Computed values

BaSrPt2As2 [P-3m1]; SCAN+rVV10; formation energy per atom: -1.20 eV/atom
CaOBr [C2/m]; HSE06+D3(BJ); atomic volume: 20.8 Å³ per atom
W2SnS3Se3 [Cm], under biaxial strain of -0.8% in the (001) plane; PET-OMat-S+D3(BJ) (machine-learned potential); E_strain: 1.296 meV per atom; mean in-plane stress σ∥ (positive = tensile): -1.270 GPa
WAl [Fd-3m]; RPA@r2SCAN (remark: doubtful: it includes the strain energy of another functional's geometry); energy relative to the P4/nmm phase: 63.50 meV per atom
MgNi2Zn3 [P6/mmm]; DFT-PBEsol (remark: without LO-TO splitting); highest Γ-point phonon frequency: 326 1/cm
tetra-auricupride (AuCu), +2% uniaxial strain parallel to [110]; EAM (force field) (remark: doubtful: it relaxed to a cell whose proportions differ from the given one's by over 8%; without LO-TO splitting); highest Γ-point phonon frequency: 198 1/cm
In2GaAlP4 [P-4m2]; r2SCAN0; calculated direct gap Eg,dir: 3.026 eV
BaSrCu2Si2 [P-3m1]; N12; atomic volume: 22.7 Å³ per atom
HfV3Si2C6 [P3m1]; optB88-vdW; density of electronic states g(E) within roughly 0.4 eV on either side of the Fermi level: 0.533 states/eV per atom
Al4NP2Sb [P3m1], at the lattice parameters of Ga4NP2Sb; MS-PBEl; density of electronic states g(E) within roughly 0.2 eV on either side of the Fermi level: 0.082 states/eV per atom
Zr2RuSi2 [Immm], +1% uniaxial strain along [001], other dimensions held; DFT-HSE06 (remark: without LO-TO splitting); highest Γ-point phonon frequency: 438 1/cm
Hf2ZrGa3Al6 [Fmmm]; rMS-RPBEl; calculated electronic band gap: 0.00 eV
Zr6Cr3Ir2Pt [Cmmm]; PET-OMat-S (machine-learned potential); Hill shear modulus: 51.57 GPa; Hill Young's modulus EH: 137.8 GPa; frequency of the highest optical mode at Γ in the computed cell: 222.1 1/cm; mixing energy relative to Zr2CrPt and Zr2CrIr in the P4/mmm structure: 2.384 meV per atom; Hill-averaged Poisson ratio: 0.336; longitudinal sound speed in the polycrystalline material: 4.552 km s⁻¹
Ba2Ag5AsSe5S [Cm]; DFT-PBEsol; CBM effective mass: 0.52 m₀
ZrTiAu [I4mm]; PET-OMat-S (machine-learned potential); atomic volume: 19.2 Å³ per atom
Sc3Zn [I4/mmm]; DFT-PBEsol; crystallographic density Dx: 4.080 g cm⁻³; average nearest-neighbour interatomic distance: 3.037 Å; lattice constant a: 4.295 Å; cell length c: 8.836 Å; average distance from the Zn site to its 12 nearest neighbors: 3.066 Å